Formula & Case & Functional & Remark & Stable charge across the gap of In0.5Ga0.5As [e] \\
\hline
interstitial O near the interface of Al2O3 on cation-terminated In0.5Ga0.5As(001) & 3.0 Å into the In0.5Ga0.5As from interface 2, the lower cation-terminated (001) face of In0.5Ga0.5As against Al2O3, bonded to 1 As + 1 Ga at charge 0, bonded to 2 Al + 1 Ga at charge -2 & r²SCAN & one site in one model; shallow levels aren't counted & 0.00 \\